{"compound": "an O vacancy near the interface of SiO2 on the polar faces of GaN", "system": "3.0 Å into the amorphous SiO2 from interface 1, the Ga face, (0001), of GaN against SiO2, total charge 0, reaction: among the atoms of Si-Si + HF, a step that breaks Ga-F, Si-Si and O-H and forms Ga-H, Si-F and Si-F", "method": "r²SCAN+rVV10", "remark": "one path at one site in one model; not checked against measurements", "energy of the initial state with respect to the neutral site plus free HF [eV]": -1.37, "final-state energy relative to the isolated neutral site and gas-phase HF [eV]": -2.55}
{"compound": "a regular Si-O bond near the interface of nitrided SiO2 on Si(001)", "system": "0.9 Å into the amorphous SiO2 from interface 1, total charge 0, reaction: among the atoms of Si-O + HF, a step that breaks F-H and forms Si-F and O-H", "method": "DFT-HSE06", "remark": "one path at one site in one model; not checked against measurements", "energy of the initial state with respect to the neutral site plus free HF [eV]": -0.14, "final-state energy relative to the isolated neutral site and gas-phase HF [eV]": 0.95}
{"compound": "O-site vacancy near the SiO₂ (nitrided)/SiC (4H, polar faces) interface", "system": "2.1 Å into the amorphous SiO2 from interface 1, the Si face, (0001), of 4H-SiC against nitrided SiO2, total charge 0, reaction: Si-Si + HF → Si-F + H-Si", "method": "HISS", "remark": "one path at one site in one model; an end point may not be fully relaxed; not checked against measurements", "energy of the initial state with respect to the neutral site plus free HF [eV]": -0.28, "E_TS relative to neutral site + HF(g) [eV]": 0.78, "final-state energy relative to the isolated neutral site and gas-phase HF [eV]": -2.89}
{"compound": "O vacancy close to the o-Hf₀.₅Zr₀.₅O₂(100)/a-SiO₂ heterointerface", "system": "5.0 Å into the amorphous SiO2 from interface 1, total charge 0, reaction: Si-Si + HF → Si-F + H-Si", "method": "r²SCAN+rVV10", "remark": "one path at one site in one model; may include a change elsewhere in the stack; not checked against measurements", "energy of the initial state with respect to the neutral site plus free HF [eV]": -0.57, "E_TS relative to neutral site + HF(g) [eV]": 0.69, "final-state energy relative to the isolated neutral site and gas-phase HF [eV]": -2.39}
{"compound": "near-interface O vacancy in Si₄O₅N₂/Si(001)", "system": "0.8 Å into the amorphous Si4O5N2 from interface 1, total charge 0, reaction: among the atoms of Si-Si + HF, a step that breaks F-H and forms Si-F and Si-H", "method": "RPBE", "remark": "one path at one site in one model; an end point may not be fully relaxed; may include a change elsewhere in the stack; not checked against measurements", "energy of the initial state with respect to the neutral site plus free HF [eV]": 0.95}